Calculated properties

vdW-DF predicts that Ba3CaSr2Fe2O12 in P-4 (remark: doubtful: it includes the strain energy of another functional's geometry) has a formation energy referenced to the I4/m phases of Ba2SrFeO6 and Ca2SrFeO6 of 22.30 meV atom⁻¹.